| Crystal | Space group | System | Theory | Remark | Result |
|---|---|---|---|---|---|
| Fe + Ag system (two neutral atoms in free space) | - | lowest-energy state found, zero impact parameter, as a function of c.m. collision energy | scalar-relativistic r²SCAN | not checked against measurements | distance of closest approach at 1 eV 1.897 Å; distance of closest approach at 3 eV 1.774 Å; distance of closest approach at 10 eV 1.564 Å; distance of closest approach at 30 eV 1.330 Å; distance of closest approach at 100 eV 1.056 Å; distance of closest approach at 300 eV 0.820 Å |
| rutile TiO2 with 2 V for Ti and 2 N for O in 8 formula units | - | lowest arrangement found, stress-free, space group P1, the ideal rutile cell's axes a ≤ b | r²SCAN+rVV10 | not checked against measurements | a 4.595 Å; lattice parameter b 4.604 Å; lattice constant c 2.938 Å; V/f.u. 31.08 Å3; maximum deviation of the cell angles from 90° 0.4 degrees |
| amorphous Si2N2O with 1.7 NH2, 3.4 OH and 3.4 NH per nm² | - | surface N atom (bonded to H and 2 Si; 1.9 Å below the surface's top heavy atom; one of 3 alike) | r²SCAN ΔSCF on r²SCAN+rVV10 geometries | its lab check passed, but had no case like this; one small patch, and a learned potential made the glass; the surface is metastable, as it has a lower form | N 1s BE (vs. E_vac, one-point calibration to experiment) 402.54 eV; EB(N 1s) − EB(substrate N 1s) 0.34 eV; N 1s XPS shift due to initial-state effects, measured from the substrate's own peak -0.02 eV; relaxation contribution to the N 1s chemical shift with respect to the substrate peak 0.36 eV |
| bare Cu(111) | - | O atom (bonded to H and C) of intact adsorbed CF3COOH, coverage 1.14 per nm² | r²SCAN ΔSCF on r²SCAN+rVV10 geometries | not checked against measurements | XPS chemical shift of O 1s vs. O bonded to H and C in the free CF3COOH molecule, corrected by adding the adsorbate-free surface's work function -2.84 eV; initial-state part of the O 1s shift (relative to O bonded to H and C in gaseous CF3COOH, after adding the adsorbate-free surface's work function) 0.41 eV; final-state (screening) part of the O 1s shift (relative to O bonded to H and C in gaseous CF3COOH, after adding the adsorbate-free surface's work function) -3.25 eV |
| amorphous In-Ga-Zn-O (In:Ga:Zn = 4:2:3) | - | O atom (bonded to 1 In, 1 Ga and 2 Zn; 2.50 Å from the defect) at interstitial H (charge -1; as a hydroxyl; nearest metals In at 2.3 Å, Zn at 2.5 Å, In at 2.6 Å, Zn at 2.8 Å and In at 2.9 Å) | LAK on r²SCAN geometries | such values missed their lab check; a learned potential made the glass; metals trap two of the electrons, and in HSE06 such forms are almost never as stable as charge +1; includes a lasting rearrangement of the glass | ¹⁷O quadrupolar coupling constant C_Q -2.69 MHz |
| α-cristobalite SiO2(101) surface with 4.9 NH2 groups per nm² | - | reaction N-H* + RuO4 → N-RuO3(OH)*, in-plane cell area 1.63 nm², pressure of the gas 10 Pa | transition-state theory on r²SCAN+rVV10 | this method missed its lab check on sticking probabilities; the product can fall back, so it assumes a further step that takes 1 s; the slab has a lower form; the surface is metastable, as it has a lower form | common logarithm of the net per-site reaction rate in s⁻¹ at 150 °C, competition from other reactions ignored -17.6; common logarithm of the net per-site reaction rate in s⁻¹ at 250 °C, competition from other reactions ignored -16.7; common logarithm of the net per-site reaction rate in s⁻¹ at 350 °C, competition from other reactions ignored -16.1; common logarithm of the net per-site reaction rate in s⁻¹ at 450 °C, competition from other reactions ignored -15.6 |
| β-Si3N4 | P63/m | Au on Si's site, charge +1, spin 1, about C1 symmetry, nucleus: N with 2 Si at 1.69 to 1.70 Å and 1 Au at 2.14 Å, 3.14 Å from the atom with the most spin | HSE06 hybrid DFT | - | ¹⁴N HFC principal value Aii (lowest in magnitude) 10.8 MHz; nitrogen-14 hyperfine interaction tensor eigenvalue with the middle absolute value 13.2 MHz; largest-magnitude principal value of the ¹⁴N hyperfine tensor 41.5 MHz; core spin-polarisation contribution to the ¹⁴N Fermi contact term -10.7 MHz |
| the reaction Al(CH3)3* → Al(CH3)2* + CH3* on Al/Ni-terminated NiAl(110) precovered with 7.5 Cl per nm² | - | 0.94 nm² cell | optB88-vdW//rev-vdW-DF2 | the same calculation in rev-vdW-DF2 missed its lab check on clean surfaces' barriers | activation energy (Ea) relative to the adsorbed reactant state 0.76 eV; Ea,app (from the gas-phase reactant) 0.05 eV |
| N_O defect in melt-quenched amorphous InGaZnO4 (quench rate: 270 K/ps) | - | oxygen site, original nearest neighbors: Ga 1.89 Å, Zn 2.04 Å, Zn 2.04 Å, Zn 2.10 Å | HSE06 (relaxed in HSE06) | a learned potential made the glass; not checked against measurements, and a related check on crystals missed; one site in one model; may include the glass's own relaxation | effective two-electron correlation energy (U_eff) -0.44 eV |
| amorphous In-Ga-Zn-O (In:Ga:Zn = 3:1:1) | - | In atom (neighbours O at 2.10, 2.12, 2.28 and 2.30 Å; nearest metal Ga at 3.22 Å; 2.1 Å from the defect) with the most spin in its sphere at an O vacancy (charge +1; the missing O was bonded to 4 In; nearest metals In at 2.1 Å, In at 2.2 Å, In at 2.6 Å, In at 2.6 Å and In at 3.7 Å) | HSE06 on r²SCAN geometries | not checked against measurements; a learned potential made the glass; the structure isn't a minimum in HSE06; it may ionize in a larger cell; this method's Ga and In couplings were 30 to 70% too small in two measured radicals; the isotropic part lacks core polarization; this form is never the stable one in HSE06 | ¹¹⁵In Fermi contact hyperfine coupling 2593 MHz; ¹¹⁵In hyperfine coupling tensor principal component (smallest in magnitude) 2536 MHz; principal hyperfine parameter Aii of ¹¹⁵In (second largest in magnitude) 2541 MHz; principal ¹¹⁵In hyperfine coupling constant of greatest magnitude 2704 MHz |
| Si–H bond cleavage in Si(OH)3-H by OH⁻ in aqueous solution | - | 3 additional explicit water molecules, 1 M etchant, associative pathway, not the lowest path found | r²SCAN-D4/SMD//B3LYP-D4 | this method missed its lab check | activation free energy at 25 °C (largest rise from the reactants or any earlier minimum) 51.9 kJ mol⁻¹ |
| reaction Ir(hfac)* + O* → Ir* + CF3C(O)2CHC(CF3)O* on Ir(111) | - | hfac: hexafluoroacetylacetonate | optB88-vdW//rev-vdW-DF2 | the same calculation in rev-vdW-DF2 missed its lab check; the saddle is only one stage's, and another may be higher; DFT didn't follow the whole path | E_act vs. separately adsorbed reactants 2.12 eV |
| bare Ru(0001) | - | reaction HfCp(NMe2)3 → Hf(C5H5)(NMe2)2* + NMe2* (HfCp(NMe2)3 = (cyclopentadienyl)tris(dimethylamido)hafnium) at a full inhibitor layer of acetylacetone (enol) (bound by Hacac → C5H7O2* + ½ H2; 2.5 per nm²), 1.57 nm² cell | r²SCAN+rVV10 | not checked against measurements; an unconfirmed saddle; the inhibitors move aside, over an unknown barrier | ETS relative to the separated reactants 1.66 eV; energy barrier with respect to the adsorbed state 2.69 eV; change in transition-state energy on inhibition, inhibited minus uninhibited, most favourable site on each surface 4.15 eV |
| the gas-phase ion-pair formation e⁻ + MnBr3 → MnBr2⁺ + Br⁻ + e⁻ | - | - | ωB97M-V//ωB97X-D3(BJ) | not checked against measurements; spin-contaminated | thermodynamic threshold energy at 0 K 8.04 eV |
| N on O's site in amorphous In-Ga-Zn oxide (In:Ga:Zn = 2:3:1) | - | at an O site originally bonded to Ga at 1.87 Å, Ga at 2.04 Å, In at 2.26 Å, In at 2.41 Å | HSE06 (relaxed in HSE06) | a learned potential made the glass; not checked against measurements, and a related check on crystals missed; one site in one model; may include the glass's own relaxation | effective two-electron correlation energy (U_eff) 0.01 eV |
| mixed-dimer (2×4) reconstruction of clean InP(001) | - | neutral C atom on P's site, periodic surface cell, 2.77 nm² | r²SCAN+rVV10 | a carrier lies partly on the slab's underside; includes a rearrangement of the surface | average bond length between C in the outermost atomic layer and its host neighbors 2.20 Å |
| gaseous GaMe3(CO) | - | name: carbonyltrimethylgallium | binary-encounter-Bethe (BEB) theory on Hartree-Fock orbitals with an ωB97M-V threshold | not checked against measurements | maximum total electron-impact ionization cross section 14.9 Å²; electron kinetic energy at the ionisation cross-section peak (E_peak) 76 eV |
| gaseous Mo(O)Et⁻ | - | triplet, anion of: ethyloxomolybdenum | ωB97X-D3(BJ) | a ground state's spin is unsure | Hirshfeld atomic charge of Mo -0.11 e; Hirshfeld atomic charge of O -0.49 e; ethyl ligand charge (Hirshfeld) -0.40 e; Hirshfeld spin density on Mo 1.98; Hirshfeld spin density on O -0.02; Hirshfeld spin population on the ethyl ligand 0.04 |
| CH3C(CH2)NH2* on Si-terminated CoSi2(111) | - | - | rev-vdW-DF2 | this method missed its lab check on binding energies | harmonic Gibbs free energy of adsorption at 10 Pa and 200 °C 0.14 eV; harmonic Gibbs free energy of adsorption at 10 Pa and 300 °C 0.40 eV; harmonic Gibbs free energy of adsorption at 10 Pa and 400 °C 0.65 eV |
| hydroxylated monoclinic-phase HfO2 (-111), OH site density 2.3 per nm² terminal plus 2.3 per nm² bridging | - | reaction O-MoCl4* + H2O → O-MoCl3(OH)* + HCl (co-reactant's ligand exchange; following O-H* + MoCl5 → O-MoCl4* + HCl; the grafted Mo is bonded to two O of the surface), periodic surface cell, 1.31 nm² | r²SCAN+rVV10 | - | Mo-O bond length of the newly formed bond in the product 1.90 Å |
| WSi2 | - | step edge parallel to [1-11] between (110) terraces, C11b structure, unreconstructed, one layer high, from the vicinal (2 1 -1) surface with terraces 5.9 Å wide, third lowest-energy edge termination in PBEsol at midway chemical potentials, whose least coordinated atom is W with 5 neighbours, with 1 fewer Si atom per period than the crystal and its terraces would have | RPBE on rescaled PBEsol geometries | such dipoles came out smaller than the few measured ones | electric dipole moment of one repeat length of step (positive for work function change ΔΦ < 0) 0.412 D |
| gas-phase dissociative ionization e⁻ + Ir(CO)(CNMe) → Ir(CNMe) + CO⁺ + 2 e⁻ | - | CNMe: methyl isocyanide | B2GP-PLYP-D3(BJ)//ωB97X-D3(BJ) | not checked against measurements | thermodynamic threshold energy at 0 K 16.43 eV |
| otherwise H-covered Si(001)-2×1 | - | reaction SiH2Cl2(g) → SiH2Cl* + Cl* (dissociative adsorption; SiH2Cl goes to the P atom and Cl to the Si atom) at the two atoms of one dimer (bare Si and bare P), 2.36 nm² cell | transition-state theory on rev-vdW-DF2//r²SCAN+rVV10 | r2SCAN+rVV10 missed its lab check on barriers; a barrierless path may exist | log rate (base 10, s⁻¹ per free site) with the gas at 1 Torr as the initial state, at 400 °C -3.4; log rate (base 10, s⁻¹ per free site) with the gas at 1 Torr as the initial state, at 600 °C -2.2; log rate (base 10, s⁻¹ per free site) with the gas at 1 Torr as the initial state, at 800 °C -1.4; log rate (base 10, s⁻¹ per free site) with the gas at 1 Torr as the initial state, at 1000 °C -0.8; log k (base 10, s⁻¹) referenced to the adsorbed state, T = 400 °C 5.2; log k (base 10, s⁻¹) referenced to the adsorbed state, T = 600 °C 6.8 |
| the gas-phase dissociation SnH3(SMe) → SnH3 + SMe | - | - | ωB97M-V//ωB97X-D3(BJ) | not checked against measurements | D_0 2.88 eV |